CuNi₃ (I4/mmm, No. 139) / r2SCAN / cell volume per atom 10.7 A^3/atom
Lu₁₆O₂₃ (P1, No. 1) / DD-r2SCANH with spin-orbit coupling / calculated E_gap 2.84 eV
orthorhombic BeSiN2 (Pna21) / r2SCAN / ρ_calc 3.24 g/cc / ΔE vs. competing phases -143 meV/atom / atomisation energy per atom 5.91 eV/atom [experimental value: density = 3.24 g/cm³ (298 K, X-ray)]
HfMg₆O₈ (Cmcm, No. 63) / a learned potential, on a structure that the potential relaxed and DFT didn't / MLIP-relaxed volume (no DFT relaxation) 10.25 A^3/atom / MLIP formation energy (MLIP-relaxed structure, no DFT relaxation) -3.186 eV/atom / MLIP energy above competing phases (MLIP-relaxed structure, no DFT relaxation) 94 meV/atom